TASK predicts that H interstitial near the Si2N2O–Si(001) interface (1.0 Å deep in the Si from interface 1, bonds to 1 Si at charge +1 vs. 1 Si at charge -1) (remark: one site in one model; shallow levels aren't counted; includes a wider rearrangement of the stack) has a thermodynamically stable charge state across the entire band gap of Si of 1 e.
LAK on r²SCAN geometries predicts that a Zn atom (bonded to 4 O; 3.30 Å from the defect) at an O vacancy holding two H (charge +2; as one H on metal and a hydroxyl; the missing O was bonded to 1 Ga and 3 Zn; nearest metals Zn at 1.7 Å, Zn at 2.0 Å, Zn at 2.9 Å, Ga at 3.0 Å and Zn at 3.1 Å) in amorphous Ga-Zn oxide (Ga:Zn = 1:2) (remark: such values missed their lab check; a learned potential made the glass; includes a lasting rearrangement of the glass) has a C_Q(⁶⁷Zn) of -25.0 MHz.
rev-vdW-DF2 gives the band of the umbrella of CH3 bonded to Si (3 modes per cell) at the reacting site after the step SiMe3(NMe2) → SiMe3* + NMe2* on clean Rh(111) (cell area 1.0 nm²) (remark: not checked against measurements; the product may have lower forms) an infrared intensity per cell for polarization perpendicular to the surface of 2.0 km/mol.
transition-state theory on RPBE//r²SCAN+rVV10 predicts that the ligand transfer F* + HBr → Br* + HF, which hands Br to a top Zr atom (originally bonded to 6 F) on ZrF4 (β polymorph), (100) surface (1.54 nm² surface cell) (remark: r2SCAN+rVV10 missed its lab check on barriers; a barrierless path may exist) has a log10 of the pseudo-first-order rate constant in s⁻¹ per free site, from the gas at 1 Torr and 150 °C of -4.8, a log10 of the pseudo-first-order rate constant in s⁻¹ per free site, from the gas at 1 Torr and 250 °C of -3.5 and a log10 of the pseudo-first-order rate constant in s⁻¹ per free site, from the gas at 1 Torr and 350 °C of -2.6.
DFT (r2SCAN) predicts that C diffusion along the Σ5 (001) twist GB in fcc Cu (remark: this method missed its lab check) has an Ea along [310], with any defect formation energy included of 0.70 eV.
transition-state theory on rev-vdW-DF2//r²SCAN+rVV10 gives the reaction O-H* + Ti(C5Me5)(OMe)3 → O-Ti(OMe)3* + C5Me5H (first ligand exchange) on α-cristobalite SiO2(101) with 4.9 single silanols per nm² (1.63 nm² cell) (remark: r2SCAN+rVV10 missed its lab check on barriers) a base-10 log of the elementary-step rate constant, in s⁻¹, from the adsorbed initial state at 100 °C of -1.5, a base-10 log of the elementary-step rate constant, in s⁻¹, from the adsorbed initial state at 200 °C of 1.5, a base-10 log of the elementary-step rate constant, in s⁻¹, from the adsorbed initial state at 300 °C of 3.5 and a base-10 log of the elementary-step rate constant, in s⁻¹, from the adsorbed initial state at 400 °C of 4.9.
DFT (r2SCAN) gives B_i at the Al3Sc(111)/TiN(111) CSL interface (N-terminated TiN) (solute at the most stable interstitial site, one per 0.87 nm², 1:4 coincidence cell, 0° rotation, TiN strained by -3.4% and -3.4%) (remark: not checked against measurements; an idealized interface, with no sites tried inside the TiN) an E_seg relative to a bulk Al3Sc interstitial site (negative = bound) of -0.04 eV.
r²SCAN + transition-state theory with a kT/h prefactor gives V_O close to the interface of SiO2 with unstrained Si0.25Ge0.75(001) (0.1 Å into the Si0.25Ge0.75 from interface 1, total charge +1, reaction: Si-H-Si → Si-Si + H on a nearby anion) (remark: one path at one site in one model; not checked against measurements) a log10(kf/s⁻¹) with zero-point energy correction at 125 °C of -10.4 and a log10(kf/s⁻¹) with zero-point energy correction at 400 °C of -0.7.
r²SCAN on HSE06 geometries predicts that As on Ga's site next to Te on As's site in zinc-blende GaAs (F-43m) (charge 0, spin 1/2, about C3v symmetry, nucleus: As with 3 Ga at 2.44 to 2.45 Å and 1 As at 2.51 Å, 2.51 Å from the atom with the most spin, mean of 3 alike) (remark: the isotropic part lacks core polarization; in a test radical the isotropic part was over 25% off the all-electron value) has a ⁷⁵As isotropic hyperfine coupling constant a_iso of 126 MHz and a ⁷⁵As anisotropic hyperfine constant b (A∥ = a + 2b) of 32.3 MHz.
HSE06 ΔSCF on r²SCAN geometries predicts that an O atom (neighbours Zn at 1.93 Å (which has 4 O), In at 2.10 Å (5 O), In at 2.16 Å (5 O); 2.26 Å from the defect) at an O vacancy holding one H (charge +1; as H on metal; the missing O was bonded to 2 In and 1 Ga; nearest metals Ga at 1.9 Å, In at 1.9 Å, In at 2.5 Å, Ga at 2.9 Å and Zn at 3.0 Å) in amorphous 2:3:1 indium-gallium-zinc oxide (remark: not checked against measurements; a learned potential made the glass; without the cell's charged background, about 0.2 eV higher per unit of positive charge) has a ΔBE(O 1s) relative to the O mean in the defect-free film of 0.24 eV.
harmonic transition-state theory on r²SCAN+rVV10//rev-vdW-DF2 predicts that H transfer from adsorbed H2O2 to the surface, leaving adsorbed OOH, on Ir(111) already bearing 1.9 MeCp ligands per square nanometer (surface cell area 1.61 nm²) (remark: the same calculation in rev-vdW-DF2 missed its lab check on clean surfaces' barriers) has a decadic logarithm of the forward rate coefficient in s⁻¹ at 200 °C of 9.4, a decadic logarithm of the forward rate coefficient in s⁻¹ at 300 °C of 10.0 and a decadic logarithm of the forward rate coefficient in s⁻¹ at 400 °C of 10.4.
DFT (r2SCAN) predicts that a Zn atom (bonded to 4 O; 3.07 Å from the defect) at an O vacancy holding one H (charge +1; as H on metal; the missing O was bonded to 1 In, 1 Ga and 1 Zn; nearest metals Zn at 1.9 Å, In at 2.2 Å, In at 3.0 Å, Zn at 3.1 Å and Zn at 3.1 Å) in amorphous 2:1:3 indium-gallium-zinc oxide (remark: not checked against measurements; a learned potential made the glass; includes a lasting rearrangement of the glass; without the cell's charged background, about 0.2 eV higher per unit of positive charge; with the core hole its sign may differ) has a Zn 1s binding energy shift in the initial-state approximation, relative to the Zn mean in the pristine film of -0.35 eV and a defect-induced initial-state shift in the Zn 1s binding energy of the same atom of -0.44 eV.
DFT (PBEsol) predicts that Mo_4 on clean monoclinic ZrO2(-111) (best structure from the search, no reaction with the substrate) (remark: the same calculation in r2SCAN+rVV10 missed its lab check) has an energy per atom relative to the bulk metal of 2.53 eV, an Eb = (E_slab + n E_atom − E_cluster/slab)/n of 4.59 eV and a binding energy relative to separate adsorbed clusters of 2 and 2 atoms (positive if bound) of 3.16 eV.
CCSD(T)//ωB97X-D3(BJ) gives the gas-phase dissociation MgCp(SiH3) → Mg(SiH3) + Cp (remark: not checked against measurements) a bond dissociation energy (BDE) at 0 K of 3.75 eV.
DFT (r2SCAN) predicts that an O atom (bonded to 1 In and 3 Zn; to 2 In and 1 Zn without the defect; 2.15 Å from the defect) at an O vacancy with one H 3.6 Å away (charge -1; as H on metal; the missing O was bonded to 2 In and 1 Zn; the metals nearest to the vacant site are Zn at 1.4 Å, Ga at 1.5 Å, In at 2.4 Å, Zn at 2.9 Å and Zn at 3.5 Å) in amorphous InGaZnO4 (cooled at 3 K/ps) (remark: not checked against measurements; a learned potential made the glass; metals trap two of the electrons, and in HSE06 such forms are almost never as stable as charge +1; without the cell's charged background, about 0.2 eV higher per unit of positive charge; with the core hole its sign may differ) has an O 1s binding energy shift in the initial-state approximation, relative to the O mean in the pristine film of -0.33 eV and a defect-induced initial-state shift in the O 1s binding energy of the same atom of 0.15 eV.
DFT (r2SCAN) predicts that the recoil ejection of F from the surface of MgO(100), initially bare, with O swapped for 2 F at 0.7 nm⁻² (F sitting 1.86 Å below the top atom, 5-fold coordinated to substrate Mg, kicked straight out along the normal, lateral cell area 1.41 nm², 0 K) has a mean fluorine-magnesium bond length to the surface before the kick of 2.16 Å, a q(F) of the kicked atom (Bader partitioning, before recoil) of -0.92 e and a mean partial charge from Bader analysis on the magnesium attached to it before momentum transfer of 1.68 e.